Task: estimate the r2SCAN meta-GGA result for Y₂PdZnO₆ (R3̄, rhombohedral).
Answer: C13 73.56 GPa, C33 118.1 GPa, C44 37.91 GPa, Poisson's ratio (Hill) 0.339, polycrystalline longitudinal elastic wave velocity vl 5.351 km/s and aggregate shear-wave velocity VS 2.640 km/s